First-principles data

aqueous conversion of [Ti(C6H8N3O2)(OH)3] (distorted octahedral, singlet, ligand bound by 1 amine N, 1 carboxyl O and 1 ring N, protonated at ring N) to [Ti(C6H8N3O2)(OH)3(H2O)] (octahedral, singlet, ligand bound by 1 amine N and 1 carboxyl O, protonated at ring N), balanced by liquid water; ligand, in any protonation state: L-histidinate; ωB97M-V/SMD//B3LYP-D4 with no outer waters (remark: not checked against measurements); standard ΔG at 25 °C: 24.0 kJ mol⁻¹
H at an interstitial site in amorphous Ga-Zn oxide (Ga:Zn = 2:1 at. ratio), number of atoms: 168, sample index: 5; DD-PBE0 + transition-state theory with r2SCAN prefactors (remark: a learned potential made the glass; the activation energy is too high, to judge by measurements); log10 of the effective defect diffusivity in cm²/s at 100 °C, Fermi level at the conduction band minimum, including trapping at charge -1: -39.9; log10 of the effective defect diffusivity in cm²/s at 200 °C, Fermi level at the conduction band minimum, including trapping at charge -1: -31.7; log10 of the effective defect diffusivity in cm²/s at 300 °C, Fermi level at the conduction band minimum, including trapping at charge -1: -26.4; log10 of the effective defect diffusivity in cm²/s at 400 °C, Fermi level at the conduction band minimum, including trapping at charge -1: -22.6
cubic indium arsenide in F-43m, coherent twin interface on the (111) plane, rotation twin, n = 2×10²⁰ cm⁻³; r²SCAN; excess volume per unit fault area, ΔV/A: 0.007 Å
Au_5 adsorbed on the (2×2) O(hcp)/Ru(0001) surface at 0.25 ML O coverage, lowest-energy 2D structure, lying flat; r2SCAN+rVV10 (remark: the slab's magnetism may be an artefact); minimum intra-cluster Au-Au bond length: 2.74 Å; nearest-neighbor distance to a surface Ru atom: 2.71 Å; Bader net charge on the supported cluster (positive = electron-deficient): -0.63 e; net Hirshfeld spin moment of the cluster: 0.0 μB; adhesion energy of the cluster to the support, without cluster relaxation energy (positive = attractive): 8.74 eV
one Ta atom filling a single Ni vacancy 0.7 Å beneath the Si-terminated (111) facet of NiSi<sub>2</sub>; RPBE on rescaled rev-vdW-DF2 geometries (remark: the same calculation in rev-vdW-DF2 missed its lab check on pure metals; reference state: a whole plane shifted sideways, so it may depend on the slab's size); segregation energy ΔE<sub>seg</sub> referenced to a like site 3.8 Å beneath the surface (negative values favour this site): -0.79 eV
gaseous AlMe2(NHMe)⁺, doublet, cation of: dimethyl(methylamido)aluminium; ωB97X-D3(BJ); charge on the Al atom from Hirshfeld population analysis (HPA): 0.72 e; Hirshfeld group charge of each methyl ligand: -0.09 e; Hirshfeld charge on the methylamido ligand: 0.45 e; Hirshfeld spin population on the Al atom: 0.05; Hirshfeld spin population on each methyl ligand: 0; Hirshfeld spin population on the methylamido ligand: 0.95
gas-phase dissociation In(allyl)2 → In(allyl) + allyl; r2SCAN-D4//ωB97X-D3(BJ) (remark: not checked against measurements; a structure keeps a stray imaginary mode); energy required to break the bond at T = 0 K: 0.21 eV
amorphous In-Ga-Zn oxide (In:Ga:Zn = 3:1:2), O atom (bonded to 2 In, 1 Ga and 1 Zn; 3.30 Å from the defect) at an O vacancy (charge +2; the missing O was bonded to 1 In, 2 Ga and 1 Zn; nearest metals Zn at 2.0 Å, In at 2.1 Å, Ga at 2.2 Å, Ga at 2.3 Å and In at 3.7 Å); r²SCAN (remark: such values missed their lab check; a learned potential made the glass; includes a lasting rearrangement of the glass); electric quadrupole coupling constant C_Q of the O-17 nucleus: -1.76 MHz; quadrupolar asymmetry parameter η<sub>Q</sub>: 0.57
the gas-phase dissociative ionization e⁻ + Hf(NH2)2(NMe2)2 → Hf(NH2)(NMe2)2 + NH2⁺ + 2 e⁻; PBE0-D3(BJ)//ωB97X-D3(BJ) (remark: not checked against measurements); thermodynamic threshold (T = 0 K): 15.52 eV
clean m-HfO<sub>2</sub>(-111), O atom (bonded to Mo, and to Hf of the surface) of intact adsorbed MoO2Cl2, coverage 0.76 × 10¹⁴ cm⁻²; r2SCAN+rVV10; r(O-Mo): 1.77 Å; O–Hf bond length to the surface: 2.13 Å; height z (z = 0 at the top heavy atom of the adsorbate-free surface): 0.7 Å
adsorbate-free W(110), surface W atom (bonded to 10 W, and to C and F of the adsorbate; 0.2 Å above the adsorbate-free surface's top heavy atom; one of 2 alike) beside reacted hexafluorobutadiene (split into 3 × F (on W) and C4F3 (on W)), coverage 0.88 × 10¹⁴ cm⁻²; r2SCAN+rVV10 (remark: other products may be lower); shortest W-W bond distance: 2.68 Å; longest W–W bond length: 3.30 Å; W(surface)-C(adsorbate) bond distance: 2.15 Å; W(surface)-F(adsorbate) bond distance: 2.16 Å
the aqueous cleavage of the Ge-Ge bond of Ge(OH)3-GeH3 (a cluster model of germanium) by water, 3 further explicit waters, in pure water, associative path; ωB97M-V/SMD//B3LYP-D4 (remark: this method missed its lab check; ωB97M-V's barriers for Ge and SiGe are far above those from measured etch rates); ΔE‡_elec(gas) contribution to ΔG‡ (25 °C): 126.5 kJ mol⁻¹; solvation part of ΔG<sub>act</sub> (continuum model, T = 25 °C): -5.3 kJ mol⁻¹; ΔZPE‡ at 25 °C: -9.2 kJ mol⁻¹; thermal enthalpy term in the activation free energy at 25 °C: -4.2 kJ mol⁻¹; −TΔS contribution to ΔG‡ at 25 °C: 52.6 kJ mol⁻¹
electron-impact ion-pair formation of Si⁺ and I⁻ from gas-phase SiI; r2SCAN-D4//ωB97X-D3(BJ) (remark: not checked against measurements); thermodynamic threshold (T = 0 K): 8.42 eV
cubic gallium arsenide, arsenic–gallium divacancy, charge -1, spin 1/2, about Cs symmetry, nucleus: Ga with 3 As at 2.47 Å, with the most spin; PBEsol on HSE06 geometries (remark: this charge is never the stable one); Voronoi spin population of the atom: 0.352 electrons
Hf-alloyed CaTiO<sub>3</sub> perovskite with 5 Hf on the Ti sublattice per 8 formula units, P1, one SQS, σ<sub>ij</sub> = 0, pseudocubic frame with a ≤ b ≤ c; PBEsol on r2SCAN+rVV10 geometries (remark: not checked against measurements); average calcium Born charge along a: 2.45 e; average Born effective charge of Ca along the b axis: 2.39 e; mean calcium Born dynamical charge along c: 2.45 e; average titanium Born charge along a: 5.85 e; average Born effective charge of Ti along the b axis: 5.94 e; mean titanium Born dynamical charge along c: 5.81 e
aqueous-phase Si–N bond cleavage by H2O in the silicon nitride model cluster Si(NHSiH<sub>3</sub>)<sub>2</sub>(NH<sub>2</sub>)-NHSiH<sub>3</sub>, associative pathway in pure water, 3 extra explicit H2O; ωB97M-V/SMD//B3LYP-D4 (remark: this method missed its lab check; the change with temperature is unreliable; ωB97M-V's Si-N barriers are far below those from measured etch rates); Gibbs free energy barrier at 80 °C (largest rise from the reactants or any preceding minimum): 95.7 kJ mol⁻¹; common logarithm of the transition-state theory (TST) rate per bond per second in pure water at 80 °C: -1.3; Gibbs free energy barrier at 160 °C (largest rise from the reactants or any preceding minimum): 110.3 kJ mol⁻¹; common logarithm of the transition-state theory (TST) rate per bond per second in pure water at 160 °C: -0.3
InGaZnO<sub>4</sub> (amorphous, quench rate = 3 K/ps), O atom (neighbours Ga at 1.90 Å (which has 4 O), Ga at 1.90 Å (4 O), Ga at 1.98 Å (4 O)), pristine structure from quench run 3, 1 eV line broadening, absolute energy scale set by the measured peak of ZnO; r2SCAN with a full core hole (remark: such values missed their lab check; a learned potential made the glass); X-ray absorption onset E<sub>onset</sub> at the O K edge (0.25 Mb criterion): 532.79 eV; intensity-weighted mean energy of the O K-edge absorption (528–548 eV): 538.51 eV; position of the 1st of 2 absorption peaks at the O K edge: 535.0 eV; O K-edge absorption peak energy (2nd of 2 peaks): 536.7 eV
NH<sub>3</sub>* → NH<sub>2</sub>* + H* on ethylbenzene-precovered Mo(110) (1.7 molecules/nm²), 1.75 nm² cell, PhEt: ethylbenzene; harmonic transition-state theory on RPBE//rev-vdW-DF2 (remark: the search may have missed a lower arrangement of the layer; any barrier to entering the layer is left out); log10 of the probability of reaction per impinging gas molecule at 300 °C, provided the layer does not block it: -6.6
CH<sub>3</sub>N(CH<sub>2</sub>)CH<sub>2</sub>CHN(C)CH<sub>3</sub>* on Al/Co-terminated CoAl(110); RPBE//rev-vdW-DF2 (remark: the same calculation in rev-vdW-DF2 missed its lab check); E<sub>f</sub> [CH<sub>4</sub>(g)/NH<sub>3</sub>(g)/H<sub>2</sub>(g) reference]: 8.67 eV
non-crystalline In-Ga oxide of metal composition In:Ga = 1:5, Ga atom (neighbours O at 1.78, 1.81 and 1.81 Å; H at 1.88 Å; nearest metal In at 3.06 Å; 1.88 Å from the defect) at an O vacancy holding two H (charge +1; as H2; the missing O was bonded to 1 In and 2 Ga; nearest metals Ga at 1.9 Å, Ga at 2.2 Å, In at 2.4 Å, Ga at 3.3 Å and Ga at 3.6 Å); HSE06 on r2SCAN geometries (remark: a learned potential made the glass; this form is never the stable one in HSE06); spin-up minus spin-down s-electron count in the atomic PAW sphere: 0.012 electrons; p-electron spin moment of the atom within its PAW sphere: 0.029 electrons; l = 2 spin population in the atom's PAW augmentation sphere: 0.014 electrons
hexagonal gallium nitride, Li interstitial defect; DD-RSH-CAM (remark: a lower state may be missing; this method missed its lab check); most positive stable charge: 1 e; minimum stable charge state: 0.00 e
3C-silicon carbide, Si-site B; r²SCAN; QTAIM charge of the B atom with the defect in the -1 charge state: 1.77 e
reaction Ir(EtCp)* → Ir* + (EtCp)* on Ir(211); harmonic transition-state theory on RPBE//rev-vdW-DF2 (remark: the saddle has no imaginary mode on a rigid slab; the barrier may be too low, as DFT didn't follow the whole path; a much lower path may exist); base-10 logarithm of the forward reaction rate constant in s⁻¹ at 200 °C: -1.0; base-10 logarithm of the forward reaction rate constant in s⁻¹ at 300 °C: 1.5; base-10 logarithm of the forward reaction rate constant in s⁻¹ at 400 °C: 3.3; lg(k<sub>rev</sub>/s⁻¹) at 300 °C, site-normalised, unit coverages: 1.8
Si(111) whose top-layer Si atoms each carry one F, etch step (*Si)3Si• + CH3F(g) → (*Si)3SiF + CH3(g) (the dangling bond taking F from CH3F), 1.15 nm² slab cell; HSE06-D3(BJ)//r2SCAN+rVV10 (remark: this method missed its lab check on barriers; its electronic state is in doubt; semilocal DFT tends to lower or remove radicals' barriers); forward activation barrier starting from the adsorbed reactant: 0.75 eV; relative energy of the transition state, with the separated reactants as zero: 0.51 eV; activation energy of the reverse reaction, measured from the adsorbed products: 1.32 eV; highest overall barrier between any state and a later state, with the desorption step counted: 0.75 eV
gas-phase GeH<sub>2</sub> fragmenting into GeH and atomic hydrogen; CCSD(T)//ωB97X-D3(BJ) (remark: not checked against measurements); energy required to break the bond at T = 0 K: 2.92 eV
In-Ga-Zn oxide (amorphous, 1:3:2 metal atomic ratio), Ga atom (neighbours O at 1.82, 1.88 and 1.89 Å; nearest metal Zn at 3.05 Å; 1.66 Å from the defect) with the most spin in its sphere at an O vacancy (charge +1; the missing O was bonded to 2 Ga and 1 Zn; nearest metals Ga at 1.7 Å, Zn at 2.9 Å, Ga at 3.0 Å, Ga at 3.1 Å and Ga at 3.3 Å); LAK on r2SCAN geometries (remark: not checked against measurements; a learned potential made the glass; the isotropic part lacks core polarization; this form is never the stable one in HSE06); isotropic hyperfine parameter for ⁶⁹Ga: 3050 MHz; ⁶⁹Ga principal hyperfine coupling (smallest in magnitude): 2968 MHz; ⁶⁹Ga HFC tensor principal value of intermediate magnitude: 2970 MHz; ⁶⁹Ga HFC tensor principal value of greatest magnitude: 3213 MHz
gas-phase GaH<sub>3</sub>(C<sub>2</sub>H<sub>4</sub>) fragmenting into GaH<sub>2</sub>(C<sub>2</sub>H<sub>4</sub>) and atomic hydrogen; CCSD(T)//ωB97X-D3(BJ) (remark: not checked against measurements); energy required to break the bond at T = 0 K: 3.01 eV
a shorted capacitor of polar (Pca21) Hf0.5Zr0.5O2 (001) between Si-ended MoSi2(001) electrodes, 8 cation planes thick, ordered alloy, tetragonal MoSi2 strained to fit the film, abrupt single-domain model, polarization counted from cubic fluorite; spin-polarized r2SCAN+rVV10 on geometries relaxed without spin (remark: the same calculation in r2SCAN+rVV10 missed its lab check; includes any change in the interface's bonding); Φ<sub>n</sub>(P away from electrode) − Φ<sub>n</sub>(P toward electrode): -0.71 eV
electron attachment to an isolated Co(CO)(NO)(PF<sub>3</sub>) molecule with dissociation into neutral Co(CO)(PF<sub>3</sub>) and the NO⁻ anion; r2SCAN-D4//ωB97X-D3(BJ) (remark: not checked against measurements; the double hybrid and the other functionals disagree); thermodynamic threshold (T = 0 K): 2.37 eV
OH-terminated amorphous SiO<sub>2</sub> (4.1 OH nm⁻²), etch step (*O)2SiCl2 + HCl(g) → (*O)SiCl3 + *OH (HCl breaking the Si-O back bond; once the site has reacted with 1 HCl), attack on the 1.61 Å bond of the Si with pre-reaction bonds to O (1.60, 1.61 Å) and Cl (2.03, 2.04 Å), in a cell of 1.45 nm²; HSE06-D3(BJ)//r2SCAN+rVV10 with a ωB97M-V cluster correction (remark: not checked against measurements; one patch of a glass that a learned potential made; one site of one small amorphous model; the surface is metastable, as it has a lower form); E<sub>ads</sub> of the reactant (negative if bound): -0.43 eV; energy of the product state with respect to the non-interacting reactants: -0.07 eV
solid Ti(C11H13N3)(NMe2)2 (C11H13N3 has SMILES CN(Cc1ccc[n-]1)Cc1ccc[n-]1), crystalline molecular solid of P212121 symmetry, 4 formula units per primitive unit cell; rev-vdW-DF2; mean Ti-N bond length: 2.040 Å; min. intermol. C-H dist.: 2.72 Å; shortest intermolecular hydrogen–hydrogen contact distance: 2.20 Å; shortest intermolecular carbon–carbon contact distance: 3.36 Å
reaction RhCl(PF3)2* + H* → Rh(PF3)2* + HCl* on the Al/Rh-terminated RhAl(110) surface; RPBE//rev-vdW-DF2 (remark: this method puts whole depositions too far uphill); energy of reaction with all species adsorbed separately: 0.33 eV